Computed values

| compound | case | theory | remark | change in adsorption energy relative to the clean surface (positive = weaker binding) [eV] |
|---|---|---|---|---|
| Ru(Me-amd)2(CO)2 adsorbed on Ru(10-15) precovered with 5.9 CH3 per nm² | 1.69 nm² cell, Me-amd: N,N'-dimethylacetamidinate | optB88-vdW//rev-vdW-DF2 | the same calculation in rev-vdW-DF2 missed its lab check on clean surfaces; the layer rearranges into a higher form than its reference, and a lower one may exist; an adsorbed state may be short-lived; the search may have missed a lower arrangement of the layer | 3.45 |
| SiH2I2 adsorbed on Si-terminated CoSi2(111) precovered with 2.7 Me-amd per nm² | 1.49 nm² cell, Me-amd: N,N'-dimethylacetamidinate | optB88-vdW//rev-vdW-DF2 | the same calculation in rev-vdW-DF2 missed its lab check on clean surfaces; the layer has a lower arrangement that the search missed; the clean surface's cell may differ in width | -0.25 |
| N$_2$O adsorbed on the Rh(111) surface with 1.9 preadsorbed acetylacetonate ligands per nm² | 1.57 nm² cell, acac: acetylacetonate | r²SCAN+rVV10//rev-vdW-DF2 | the same calculation in rev-vdW-DF2 missed its lab check on clean surfaces; the slab's lower magnetic state isn't used; the clean surface's cell may differ in width | -0.03 |
| CH$_3$CH$_2$O on Mo(110) precovered with 1.7 ethylbenzene molecules per nm² | 1.75 nm² cell, PhEt: ethylbenzene | rev-vdW-DF2 | this method missed its lab check on clean surfaces; the search may have missed a lower arrangement of the layer; the clean surface's cell may differ in width | 0.19 |
| Ir(CH$_2$CHCH$_2$)(CO)$_3$* on CH$_2$CHCH$_2$-precovered Ir(111), 3.1 CH$_2$CHCH$_2$ nm⁻² | periodic surface cell of 1.61 square nanometres | r²SCAN+rVV10//rev-vdW-DF2 | the same calculation in rev-vdW-DF2 missed its lab check on clean surfaces; a bond is so stretched that an adsorbate may be little more than its pieces; a ligand is bound by another atom than usual; an adsorbed state may be short-lived; it may split as it lands | 0.83 |
| atomic H adsorbed on Co/Si-terminated CoSi(100) precovered with 3.2 Me-amd per nm² | 1.56 nm² cell, Me-amd: N,N'-dimethylacetamidinate | optB88-vdW//rev-vdW-DF2 | the same calculation in rev-vdW-DF2 missed its lab check on clean surfaces; the layer rearranges into a lower form than its reference; the clean surface's cell may differ in width | -0.16 |
| SiH$_2$I$_2$ on tetragonal MoSi$_2$(112), Si-terminated, precovered with (CH$_3$)$_3$CN (2.4 nm⁻²) | periodic surface cell of 1.65 square nanometres | r²SCAN+rVV10//rev-vdW-DF2 | the same calculation in rev-vdW-DF2 missed its lab check on clean surfaces; the clean surface's cell may differ in width | 0.22 |